Calculated properties

LDA predicts that Mg3Sn3Zn2O8 (space group P4mm) has an electron effective mass of 0.33 mₑ.
PBEsol gives RbBaSb (space group P4/nmm) an average volume per atom of 49.3 Å³/atom.
HSE06 predicts that K2AgI2Br (space group Immm) (constrained to the K2NaI2Br lattice) has a calculated Eg^dir of 3.420 eV.
PBEsol gives rock-salt HfN (space group Fm-3m) (-0.8% uniaxial deformation along [111]) an electrical resistivity at 300 K of 10.9 μΩ·cm. When unstrained HfN (rock-salt, Fm-3m) is measured, the resistivity is 33 μΩ cm (bulk, approximate).
MACE-MPA-0 (machine-learned potential) gives BaMnRhP2 (space group I-4m2) an arithmetic mean of the Voigt and Reuss shear moduli of 36.87 GPa, a polycrystalline Young's modulus (Hill) of 92.55 GPa, a C11 of 141.8 GPa, a C12 of 34.80 GPa, a C13 of 44.26 GPa and a C33 of 67.50 GPa.
PBEsol+D3(BJ) predicts that Zn4HgSeTe4 (space group I-4) (remark: doubtful: it includes the strain energy of another functional's geometry) has a formation enthalpy of -0.29 eV/atom.
PBEsol+SOC predicts that TiAu2Cu (space group P4mm) has a net magnetic moment μ of 0.17 Bohr magnetons per atom.
PBEsol predicts that BeCd3S2Se2 (space group R3m) has a θD from the mean sound velocity of 226.6 K.
r2SCAN gives BaCaZnBiAs (space group Cmc21) a theoretical density of 5.806 g/cm3, a mean NN distance of 2.838 Å, a lattice parameter a of 4.541 Å, a cell length b of 17.01 Å, a unit cell dimension c of 7.802 Å and a mean Bi–neighbor distance (2 nearest neighbors) of 2.919 Å.
PET-MAD-S 1.6+D3(BJ) (machine-learned potential) predicts that MgZn4S4Te (space group R3m) has a lowest zone-centre optic mode frequency (negative when imaginary) of 39.67 1/cm, a κl,avg (300 K) of 11.32 W m-1 K-1, a κL (⊥ c, 300 K) of 13.92 W m-1 K-1, a κph ∥ c at 300 K of 6.124 W m-1 K-1 and a directionally averaged lattice thermal conductivity at 300 K without isotope scattering of 11.81 W m-1 K-1.
PET-OMat-S (machine-learned potential) predicts that RuRh2Ga3 (space group P4/mmm) has an average volume per atom of 13.9 Å³/atom.
vdW-DF-C09 gives CaPtWO6 (space group P312) an average volume per atom of 12.9 Å³/atom.
PET-OMAD-S (machine-learned potential) gives Sn5C4Ge (space group Cm) an average volume per atom of 17.9 Å³/atom.
HSE06 gives Fr2K2BrCl3 (space group Pm) a calculated band gap of 5.47 eV.
rVV10 predicts that C3BrN (space group P21/m) (at 3 GPa) (remark: without LO-TO splitting) has a highest optical phonon frequency at Γ of 2238 1/cm.
PBEsol predicts that CdAs2 (space group I4122) (+1.6% uniaxial strain along [001], other dimensions held) has an E_strain of 1.725 meV per atom and a uniaxial stress (+ tensile, − compressive) of 1.387 GPa.
GFN1-xTB (tight binding) predicts that W3MoS2Se6 (space group P3m1) (+1.5% biaxial strain parallel to (0001)) (remark: doubtful: it relaxed to a cell whose proportions differ from the given one's by over 8%; without LO-TO splitting) has a highest optical phonon frequency at Γ of 425 1/cm.
HSE06 predicts that TiAgZn (space group P-6m2) (on the lattice of HfAgZn) has a lowest zone-centre optic mode frequency (negative when imaginary) of 60.28 1/cm.
r2SCAN+D4 predicts that Al5P2As3 (space group I-4m2) (at 6 GPa) has a static dielectric constant ε0 of 9.5.
r2SCAN gives Ag2PbBr4 (space group C2/m) (+0.75% biaxial strain parallel to (010)) (remark: doubtful: it relaxed to a cell whose proportions differ from the given one's by over 8%) an average volume per atom of 31.9 Å³/atom.
OFR2 gives SnPb2CGe2 (space group I-4m2) (+5.4% [001]/[110] shear strain) a density of electronic states g(E) within roughly 0.2 eV on either side of the Fermi level of 0.263 states/eV per atom, an E_strain of 9.344 meV per atom and a shearing stress of 1.801 GPa.
PET-OMAD-S (machine-learned potential) gives ScZr4 (space group I4/m) a C44 of 40.98 GPa, a Hill-averaged Poisson ratio of 0.367, a polycrystalline longitudinal elastic wave velocity vl of 4.090 km/s, a polycrystalline transverse sound velocity of 1.874 km/s and a θD from the mean sound velocity of 223.5 K.
PBEsol predicts that AgCuZnSiTeSe3 (space group P1) has an average volume per atom of 23.4 Å³/atom.
r2SCAN predicts that SrTiF5 (space group C2/c) has an average volume per atom of 16.5 Å³/atom.
DSH predicts that Ga2AlP3 (space group P3m1) (constrained to the Ga2AlAs3 lattice) has a calculated Eg^dir of 2.055 eV.
r2SCAN predicts that Ti3NiN (space group Cmcm) (on the lattice of Zr3NiN) has a mean NN distance of 2.314 Å and a mean distance between the titanium site and the 2 closest atoms of 2.229 Å.
r2SCAN+SOC gives HfIn2Zn (space group I-4m2) a formation enthalpy of -0.09 eV/atom.
rev-vdW-DF2 gives MoPtAl2 (space group P4/mmm) (remark: without LO-TO splitting) a highest optical phonon frequency at Γ of 357 1/cm.
r2SCAN+D3(BJ) predicts that MgBiSbF8 (space group Cm) has a mean Sb–neighbor distance (4 nearest neighbors) of 2.103 Å and a mean Bi–neighbor distance (4 nearest neighbors) of 2.207 Å.
B3PW91 predicts that In2AlGaSbAs3 (space group Cm) has a calculated Eg^dir of 1.064 eV.
HSE06 predicts that Nb5Ni (space group Cmmm) has a lowest zone-centre optic mode frequency (negative when imaginary) of 76.78 1/cm.
optPBE-vdW gives MnSnTaS6 (space group P3m1) an average volume per atom of 21.1 Å³/atom.